Simulation summary

At the r2SCAN meta-GGA level, Sn2Co3PtSi2 [Pm] shows an average nearest-neighbor distance at the 8-coordinate Sn site of 2.665 Å.